DFT results

At the RPBE on rescaled r2SCAN geometries level, a free-standing 0.63 nm thick (110) film of ruthenium monoaluminide (RuAl) (space group Pm-3m) (3 atomic layers thick, top surface covered by an ordered fluorine overlayer at 7.9 atoms nm⁻², T = 300 K, current ∥ [001]) (remark: not checked against measurements) shows a conductance per unit width in the ballistic limit (Fermi energy shifted by -0.2 eV) of 11.2 G₀/nm, a conductance per unit width in the ballistic limit (Fermi energy shifted by -0.1 eV) of 9.35 G₀/nm, a conductance per unit width in the ballistic limit (Fermi energy shifted by +0.1 eV) of 6.86 G₀/nm and a conductance per unit width in the ballistic limit (Fermi energy shifted by +0.2 eV) of 7.12 G₀/nm.
According to RPBE on rescaled r2SCAN geometries, a free-standing 0.95 nm thick (100) film of elemental rhodium (Rh) (space group Fm-3m) (thickness 5 ML, temperature 300 K, current direction [001]) (remark: not checked against measurements) has a ballistic conductance per unit width G/W of 22.8 G₀/nm, a Sharvin conductance per unit cross section GSh/A of 1.83 ×10¹⁵ S/m², a Sharvin conductance per unit area relative to the bulk value of 0.788 and a conductivity normalised by its bulk value at the same constant τ of 0.578.
According to PBEsol + non-self-consistent spin-orbit coupling on rescaled r2SCAN geometries, a free-standing 2.97 nm thick (111) film of Nb (space group Im-3m) (31 atomic layers, 300 K, current along [10-1]) (remark: not checked against measurements; a slightly lower magnetic state may exist) has a conductance per unit width in the ballistic limit (Fermi energy shifted by -0.2 eV) of 35.2 G₀/nm, a conductance per unit width in the ballistic limit (Fermi energy shifted by -0.1 eV) of 30.5 G₀/nm, a conductance per unit width in the ballistic limit (Fermi energy shifted by +0.1 eV) of 26.6 G₀/nm and a conductance per unit width in the ballistic limit (Fermi energy shifted by +0.2 eV) of 26.5 G₀/nm.
According to RPBE on rescaled r2SCAN geometries, a free-standing 0.21 nm thick (100) film of Cu3Al (space group Pmmn) (with the a axis shorter than b, 1 atomic layer, 300 K, current along [010]) (remark: not checked against measurements) has a conductance per unit width in the ballistic limit (Fermi energy shifted by -0.2 eV) of 3.89 G₀/nm, a conductance per unit width in the ballistic limit (Fermi energy shifted by -0.1 eV) of 3.60 G₀/nm, a conductance per unit width in the ballistic limit (Fermi energy shifted by +0.1 eV) of 3.07 G₀/nm and a conductance per unit width in the ballistic limit (Fermi energy shifted by +0.2 eV) of 3.46 G₀/nm.
At the PBEsol on rescaled r2SCAN geometries level, a free-standing 1.84 nm thick (110) film of copper dialuminide (CuAl2) (space group I4/mcm) (ordered hydrogen adsorption at 4.9 atoms/nm² on the upper face of a slab of 17 atomic planes, each side ending in Al initially 1.35 Å from the Al plane beneath, conduction along [1-1-1] at 300 K) (remark: not checked against measurements) shows a ballistic conductance per unit width G/W of 16.3 G₀/nm, a Sharvin conductance per unit cross section GSh/A of 0.684 ×10¹⁵ S/m², a Sharvin conductance per unit area relative to the bulk value of 0.696, a conductivity normalised by its bulk value at the same constant τ of 0.489 and a ballistic conductance relative to the clean film along the same crystal direction of 0.848.
At the RPBE on rescaled r2SCAN geometries level, a free-standing 1.17 nm thick (001) film of moly disilicide (MoSi2) (space group I4/mmm) (9 atomic planes, both sides ending in Si 1.29 Å above the adjacent Mo plane as cut, ordered Cl overlayer adsorbed on the upper side at 9.7 atoms nm⁻², current in the [110] direction at 300 K) (remark: not checked against measurements; the adsorbed atoms are so close that they probably repel and overlap) shows a conductance per unit width in the ballistic limit (Fermi energy shifted by -0.2 eV) of 5.74 G₀/nm, a conductance per unit width in the ballistic limit (Fermi energy shifted by -0.1 eV) of 5.39 G₀/nm, a conductance per unit width in the ballistic limit (Fermi energy shifted by +0.1 eV) of 6.17 G₀/nm and a conductance per unit width in the ballistic limit (Fermi energy shifted by +0.2 eV) of 6.34 G₀/nm.
At the DFT-r2SCAN level, a free-standing 0.8 nm thick (0001) film of molybdenum monophosphide (MoP) (space group P-6m2) (5 atomic layers, P-terminated on both sides, T = 300 K, transport along [1-100]) (remark: not checked against measurements) shows a conductance per unit width in the ballistic limit (Fermi energy shifted by -0.2 eV) of 11.1 G₀/nm, a conductance per unit width in the ballistic limit (Fermi energy shifted by -0.1 eV) of 10.9 G₀/nm, a conductance per unit width in the ballistic limit (Fermi energy shifted by +0.1 eV) of 5.81 G₀/nm and a conductance per unit width in the ballistic limit (Fermi energy shifted by +0.2 eV) of 4.18 G₀/nm.
At the PBEsol on rescaled r2SCAN geometries level, a free-standing 3.1 nm thick (111) film of copper (Cu) (space group Fm-3m) (15 atomic layers thick, top surface covered by an ordered fluorine overlayer at 9 atoms nm⁻², T = 300 K, current ∥ [1-21]) (remark: not checked against measurements) shows a ballistic conductance per unit width G/W of 39.9 G₀/nm, a Sharvin conductance per unit cross section GSh/A of 1.00 ×10¹⁵ S/m², a Sharvin conductance per unit area relative to the bulk value of 0.882, a conductivity normalised by its bulk value at the same constant τ of 0.753 and a ballistic conductance relative to the clean film along the same crystal direction of 0.915.
According to PBEsol + non-self-consistent spin-orbit coupling on rescaled r2SCAN geometries, a free-standing 0.77 nm thick (111) film of rhodium aluminide (RhAl) (space group Pm-3m) (9 atomic layers, Al-terminated on both sides, T = 300 K, transport along [10-1]) (remark: not checked against measurements) has a ballistic conductance per unit width G/W of 5.54 G₀/nm, a Sharvin conductance per unit cross section GSh/A of 0.555 ×10¹⁵ S/m², a Sharvin conductance per unit area relative to the bulk value of 1.32 and a conductivity normalised by its bulk value at the same constant τ of 1.21.
At the PBEsol on rescaled r2SCAN geometries level, a free-standing 0.67 nm thick (110) film of molybdenum (Mo) (space group Im-3m) (3 atomic layers thick, top surface covered by an ordered hydrogen overlayer at 7.1 atoms nm⁻², T = 300 K, current ∥ [1-1-1]) (remark: not checked against measurements) shows a ballistic conductance per unit width G/W of 11.7 G₀/nm, a Sharvin conductance per unit cross section GSh/A of 1.36 ×10¹⁵ S/m², a Sharvin conductance per unit area relative to the bulk value of 1.05, a conductivity normalised by its bulk value at the same constant τ of 0.690 and a ballistic conductance relative to the clean film along the same crystal direction of 0.827.
At the PBEsol + non-self-consistent spin-orbit coupling on rescaled r2SCAN geometries level, a free-standing 1.13 nm thick (111) film of PtAl (space group P213) (16 atomic layers, unlike faces with the top one Pt-terminated and cut 0.87 Å above the next Al layer, 300 K, current along [10-1]) (remark: not checked against measurements) shows a ballistic conductance per unit width G/W of 2.91 G₀/nm, a Sharvin conductance per unit cross section GSh/A of 0.200 ×10¹⁵ S/m², a Sharvin conductance per unit area relative to the bulk value of 1.00 and a conductivity normalised by its bulk value at the same constant τ of 0.570.
According to DFT-r2SCAN, a free-standing 4.12 nm thick (0001) film of tungsten monocarbide (WC) (space group P-6m2) (29 atomic layers, W-terminated on both sides, T = 300 K, transport along [1-100]) (remark: not checked against measurements) has a conductance per unit width in the ballistic limit (Fermi energy shifted by -0.2 eV) of 19.9 G₀/nm, a conductance per unit width in the ballistic limit (Fermi energy shifted by -0.1 eV) of 17.6 G₀/nm, a conductance per unit width in the ballistic limit (Fermi energy shifted by +0.1 eV) of 13.5 G₀/nm and a conductance per unit width in the ballistic limit (Fermi energy shifted by +0.2 eV) of 11.6 G₀/nm.
According to PBEsol on rescaled r2SCAN geometries, a free-standing 0.94 nm thick (10-10) film of elemental ruthenium (Ru) (space group P63/mmc) (8 atomic planes, top and bottom Ru-terminated and truncated 0.78 Å above the next plane, [0001] transport at 300 K) (remark: not checked against measurements; functionals differ widely on its moments) has a conductance per unit width in the ballistic limit (Fermi energy shifted by -0.2 eV) of 12.6 G₀/nm, a conductance per unit width in the ballistic limit (Fermi energy shifted by -0.1 eV) of 14.1 G₀/nm, a conductance per unit width in the ballistic limit (Fermi energy shifted by +0.1 eV) of 16.8 G₀/nm and a conductance per unit width in the ballistic limit (Fermi energy shifted by +0.2 eV) of 17.6 G₀/nm.
According to r2SCAN on rescaled PBEsol geometries, a free-standing 2.96 nm thick (100) film of CoAl (space group Pm-3m) (21 atomic layers, both faces Al-terminated, 300 K, current along [011]) (remark: not checked against measurements; a lower magnetic state may have been missed) has a conductance per unit width in the ballistic limit (Fermi energy shifted by -0.2 eV) of 16.3 G₀/nm, a conductance per unit width in the ballistic limit (Fermi energy shifted by -0.1 eV) of 16.3 G₀/nm, a conductance per unit width in the ballistic limit (Fermi energy shifted by +0.1 eV) of 18.4 G₀/nm and a conductance per unit width in the ballistic limit (Fermi energy shifted by +0.2 eV) of 24.2 G₀/nm.
At the PBEsol + non-self-consistent spin-orbit coupling on rescaled r2SCAN geometries level, a free-standing 3.11 nm thick (111) film of iridium (Ir) (space group Fm-3m) (thickness 14 ML, temperature 300 K, current direction [1-21]) (remark: not checked against measurements) shows a ballistic conductance per unit width G/W of 65.4 G₀/nm, a Sharvin conductance per unit cross section GSh/A of 1.64 ×10¹⁵ S/m², a Sharvin conductance per unit area relative to the bulk value of 0.852 and a conductivity normalised by its bulk value at the same constant τ of 0.711.
At the PBEsol on rescaled r2SCAN geometries level, a free-standing 1.77 nm thick (001) film of niobium monoarsenide (NbAs) (space group I41md) (12-atomic-layer asymmetric slab, ordered O adsorption on the Nb-terminated top side at 8.3 × 10¹⁴ atoms/cm², 300 K, conduction along the low-conductance in-plane <100> axis) (remark: not checked against measurements) shows a ballistic conductance per unit width G/W of 5.43 G₀/nm, a Sharvin conductance per unit cross section GSh/A of 0.240 ×10¹⁵ S/m², a Sharvin conductance per unit area relative to the bulk value of 4.42, a conductivity normalised by its bulk value at the same constant τ of 3.65 and a ballistic conductance relative to the clean film along the same crystal direction of 0.710.
At the RPBE on rescaled r2SCAN geometries level, a free-standing 1.48 nm thick (110) film of IrAl (space group Pm-3m) (7 atomic layers, 300 K, current along [001]) (remark: not checked against measurements) shows a ballistic conductance per unit width G/W of 11.3 G₀/nm, a Sharvin conductance per unit cross section GSh/A of 0.583 ×10¹⁵ S/m², a Sharvin conductance per unit area relative to the bulk value of 1.69 and a conductivity normalised by its bulk value at the same constant τ of 1.46.
At the PBEsol on rescaled r2SCAN geometries level, a free-standing 0.72 nm thick (110) film of scandium trialuminide (Al3Sc) (space group Pm-3m) (5 atomic layers, Al-terminated on both sides, ordered H adlayer of 4.2 atoms/nm² on the top surface, T = 300 K, transport along [001]) (remark: not checked against measurements) shows a ballistic conductance per unit width G/W of 6.47 G₀/nm, a Sharvin conductance per unit cross section GSh/A of 0.696 ×10¹⁵ S/m², a Sharvin conductance per unit area relative to the bulk value of 1.19, a conductivity normalised by its bulk value at the same constant τ of 0.807 and a ballistic conductance relative to the clean film along the same crystal direction of 0.854.
At the RPBE on rescaled PBEsol geometries level, a free-standing 1.18 nm thick (100) film of platinum (Pt) (space group Fm-3m) (thickness 6 ML, temperature 300 K, current direction [001]) (remark: not checked against measurements) shows a conductance per unit width in the ballistic limit (Fermi energy shifted by -0.2 eV) of 27.4 G₀/nm, a conductance per unit width in the ballistic limit (Fermi energy shifted by -0.1 eV) of 25.4 G₀/nm, a conductance per unit width in the ballistic limit (Fermi energy shifted by +0.1 eV) of 19.9 G₀/nm and a conductance per unit width in the ballistic limit (Fermi energy shifted by +0.2 eV) of 18.2 G₀/nm.
At the RPBE on rescaled r2SCAN geometries level, a free-standing 1.23 nm thick (111) film of cobalt disilicide (CoSi2) (space group Fm-3m) (12 atomic planes, both sides ending in Si 0.77 Å above the adjacent Co plane as cut, ordered Cl overlayer adsorbed on the upper side at 8.2 atoms nm⁻², current in the [1-21] direction at 300 K) (remark: not checked against measurements) shows a conductance per unit width in the ballistic limit (Fermi energy shifted by -0.2 eV) of 12.5 G₀/nm, a conductance per unit width in the ballistic limit (Fermi energy shifted by -0.1 eV) of 12.0 G₀/nm, a conductance per unit width in the ballistic limit (Fermi energy shifted by +0.1 eV) of 9.65 G₀/nm and a conductance per unit width in the ballistic limit (Fermi energy shifted by +0.2 eV) of 8.44 G₀/nm.
According to PBEsol on rescaled r2SCAN geometries, a free-standing 0.61 nm thick (110) film of nickel monoaluminide (NiAl) (space group Pm-3m) (thickness 3 ML, temperature 300 K, current direction [001]) (remark: not checked against measurements) has a ballistic conductance per unit width G/W of 9.40 G₀/nm, a Sharvin conductance per unit cross section GSh/A of 1.20 ×10¹⁵ S/m², a Sharvin conductance per unit area relative to the bulk value of 1.21 and a conductivity normalised by its bulk value at the same constant τ of 0.961.
According to PBEsol + non-self-consistent spin-orbit coupling on rescaled r2SCAN geometries, a free-standing 0.67 nm thick (100) film of trimolybdenum silicide (Mo3Si) (space group Pm-3n) (5-atomic-layer slab, Mo/Si termination on both surfaces, T = 300 K, transport along the higher-conductivity in-plane <100> direction) (remark: not checked against measurements) has a ballistic conductance per unit width G/W of 8.10 G₀/nm, a Sharvin conductance per unit cross section GSh/A of 0.939 ×10¹⁵ S/m², a Sharvin conductance per unit area relative to the bulk value of 1.17 and a conductivity normalised by its bulk value at the same constant τ of 0.863.
At the PBEsol + non-self-consistent spin-orbit coupling on rescaled r2SCAN geometries level, a free-standing 1.9 nm thick (100) film of RuSi (space group Pm-3m) (13 atomic layers, both faces Si-terminated, 300 K, current along [011]) (remark: not checked against measurements) shows a conductance per unit width in the ballistic limit (Fermi energy shifted by -0.2 eV) of 13.8 G₀/nm, a conductance per unit width in the ballistic limit (Fermi energy shifted by -0.1 eV) of 15.1 G₀/nm, a conductance per unit width in the ballistic limit (Fermi energy shifted by +0.1 eV) of 13.9 G₀/nm and a conductance per unit width in the ballistic limit (Fermi energy shifted by +0.2 eV) of 12.0 G₀/nm.
At the DFT-r2SCAN level, a free-standing 1.24 nm thick (111) film of nickel disilicide (NiSi2) (space group Fm-3m) (12 atomic planes, both sides ending in Si 0.78 Å above the adjacent Ni plane as cut, ordered Cl overlayer adsorbed on the upper side at 8 atoms nm⁻², current in the [10-1] direction at 300 K) (remark: not checked against measurements) shows a ballistic conductance per unit width G/W of 6.96 G₀/nm, a Sharvin conductance per unit cross section GSh/A of 0.434 ×10¹⁵ S/m², a Sharvin conductance per unit area relative to the bulk value of 0.787, a conductivity normalised by its bulk value at the same constant τ of 0.768 and a ballistic conductance relative to the clean film along the same crystal direction of 0.904.
According to PBEsol on rescaled r2SCAN geometries, a free-standing 0.72 nm thick (0001) film of tantalum(III) nitride (TaN) (space group P-6m2) (5 atomic layers, Ta-terminated on both sides, T = 300 K, transport along [1-100]) (remark: not checked against measurements; functionals differ widely on its moments) has a conductance per unit width in the ballistic limit (Fermi energy shifted by -0.2 eV) of 9.62 G₀/nm, a conductance per unit width in the ballistic limit (Fermi energy shifted by -0.1 eV) of 9.25 G₀/nm, a conductance per unit width in the ballistic limit (Fermi energy shifted by +0.1 eV) of 7.04 G₀/nm and a conductance per unit width in the ballistic limit (Fermi energy shifted by +0.2 eV) of 5.87 G₀/nm.
At the PBEsol + non-self-consistent spin-orbit coupling on rescaled r2SCAN geometries level, a free-standing 1.81 nm thick (111) film of elemental tantalum (Ta) (space group Im-3m) (thickness 19 ML, temperature 300 K, current direction [1-21]) (remark: not checked against measurements; functionals differ widely on its moments) shows a ballistic conductance per unit width G/W of 15.7 G₀/nm, a Sharvin conductance per unit cross section GSh/A of 0.678 ×10¹⁵ S/m², a Sharvin conductance per unit area relative to the bulk value of 0.372 and a conductivity normalised by its bulk value at the same constant τ of 0.141.
According to DFT-r2SCAN, a free-standing 0.62 nm thick (010) film of titanium disilicide (TiSi2) (space group Fddd) ([10-1] transport at 300 K, thickness of 9 atomic layers, both outermost layers Si, each 0.72 Å from the subsurface Ti layer as cut, lattice parameters ordered a < b < c) (remark: not checked against measurements) has a conductance per unit width in the ballistic limit (Fermi energy shifted by -0.2 eV) of 3.17 G₀/nm, a conductance per unit width in the ballistic limit (Fermi energy shifted by -0.1 eV) of 3.46 G₀/nm, a conductance per unit width in the ballistic limit (Fermi energy shifted by +0.1 eV) of 3.85 G₀/nm and a conductance per unit width in the ballistic limit (Fermi energy shifted by +0.2 eV) of 3.49 G₀/nm.
At the RPBE on rescaled r2SCAN geometries level, a free-standing 0.84 nm thick (001) film of NiSi (space group Pnma) (12 atomic layers, both faces Si-terminated and cut 0.59 Å above the next Ni layer, with 5.9 F atoms/nm² adsorbed in an ordered layer on the top face, 300 K, current along [010]) (remark: not checked against measurements) shows a ballistic conductance per unit width G/W of 6.19 G₀/nm, a Sharvin conductance per unit cross section GSh/A of 0.565 ×10¹⁵ S/m², a Sharvin conductance per unit area relative to the bulk value of 1.00 and a conductivity normalised by its bulk value at the same constant τ of 0.816.
At the RPBE on rescaled r2SCAN geometries level, a free-standing 1.11 nm thick (100) film of wolfram (W) (space group Im-3m) (thickness 7 ML, temperature 300 K, current direction [001]) (remark: not checked against measurements; the relaxation wasn't fully converged; functionals differ widely on its moments) shows a ballistic conductance per unit width G/W of 13.5 G₀/nm, a Sharvin conductance per unit cross section GSh/A of 0.938 ×10¹⁵ S/m², a Sharvin conductance per unit area relative to the bulk value of 1.04 and a conductivity normalised by its bulk value at the same constant τ of 0.533.
According to DFT-r2SCAN, a free-standing 0.76 nm thick (111) film of cobalt monosilicide (CoSi) (space group P213) (asymmetric slab of 12 atomic layers, Co-terminated top surface cut 0.71 Å above the next Si layer, T = 300 K, transport along [10-1]) (remark: not checked against measurements; magnetic here, unlike the bulk, perhaps spuriously; functionals differ widely on its moments) has a conductance per unit width in the ballistic limit (Fermi energy shifted by -0.2 eV) of 3.06 G₀/nm, a conductance per unit width in the ballistic limit (Fermi energy shifted by -0.1 eV) of 2.49 G₀/nm, a conductance per unit width in the ballistic limit (Fermi energy shifted by +0.1 eV) of 1.53 G₀/nm and a conductance per unit width in the ballistic limit (Fermi energy shifted by +0.2 eV) of 1.88 G₀/nm.
According to DFT-r2SCAN, a free-standing 2.27 nm thick (110) film of tungsten silicide (WSi2) (space group I4/mmm) (thickness 10 ML, temperature 300 K, current direction [1-1-1]) (remark: not checked against measurements) has a ballistic conductance per unit width G/W of 7.66 G₀/nm, a Sharvin conductance per unit cross section GSh/A of 0.261 ×10¹⁵ S/m², a Sharvin conductance per unit area relative to the bulk value of 1.71 and a conductivity normalised by its bulk value at the same constant τ of 0.882.
At the PBEsol on rescaled r2SCAN geometries level, a free-standing 1.71 nm thick (001) film of TaP (space group I41md) (12 atomic layers, unlike faces with the top one Ta-terminated, 300 K, current along the more conductive in-plane <100> axis) (remark: not checked against measurements; functionals differ widely on its moments) shows a ballistic conductance per unit width G/W of 11.3 G₀/nm, a Sharvin conductance per unit cross section GSh/A of 0.516 ×10¹⁵ S/m², a Sharvin conductance per unit area relative to the bulk value of 10.1 and a conductivity normalised by its bulk value at the same constant τ of 6.95.